Calculated properties

LDA predicts that an alpha-SiZr(010) slab (d_slab = 3.8 Å) (remark: doubtful: it includes the strain energy of another functional's geometry) has an E_surf of 2.19 J/m^2.

PBE0@PBE gives a (110) slab of SeZn (~8 Å thick) an E_vac − E_CBM of 3.14 eV.

HSE06@PBE predicts that GeO4Si (Pmn21) has a theoretical maximum gap around the Fermi energy of 4.861 eV and a theoretical HOMO-LUMO energy gap ΔEHL of 4.861 eV.

PBEsol gives a CuNi2Zn(110) slab (Fm-3m) (d_slab = 6.1 Å) (remark: doubtful: it includes the strain energy of another functional's geometry) an E_surf of 2.04 J/m^2.